First-principles data

Within r²SCAN, the (001) surface of ThTc2Si2 (I4/mmm) is found to have a work function Φ of 2.8 eV. The (1 1 2) face of CeRh2Si2 (No. 139) was studied in GGA-PBE, where its surface energy equals 1.6 J m⁻². SnS with 10^16.4 sodium dopant atoms per cubic centimetre, synthesized at 700 °C with the anion share set to 1 was studied in VASP (PBEsol with hybrid band edges), where its log₁₀ of the valence-band hole concentration in cm⁻³ equals 19.87, its log₁₀ of the solubility C_sol in cm⁻³ equals 20.55 and its supersaturation (μ − μ_sat) equals -1.01 eV. Within GGA-PBE, the (1 1 1) face of antiperovskite La3InN (No. 221) is found to have a surface energy of 0.9 J m⁻². CsFeF4 (No. 123) was studied in r²SCAN, where its calculated density equals 4.35 g/cm^3, its energy above the convex hull of competing phases equals -11 meV/atom and its cohesive energy equals 4.31 eV per atom. EuAg5Cd (No. 119) was studied in r²SCAN, where its net spin moment equals 1.0 μ_B/atom. Zr2HgPbN (No. 164) was studied in r²SCAN, where its mean atomic volume equals 20 Å³/atom. Within DD-RSH-CAM with spin-orbit coupling, BaAg2Cl4 (I422) is found to have a computed VBM–CBM gap of 5.9 eV.